Calculated properties

RPBE on r²SCAN geometries predicts that Li diffusion via vacancies in Ru-Al compound RuAl (Pm-3m) (substituting for Ru, as a complex with a vacant Ru site) (remark: the same calculation in r2SCAN missed its lab check; an upper bound) has an extrinsic diffusion activation energy (fixed vacancy concentration) of 1.92 eV.